{"compound": "Al2CuSe3I", "space_group": "#8", "method": "DFT-LDA", "remark": "without LO-TO splitting", "highest optical phonon frequency at Γ [cm⁻¹]": 390}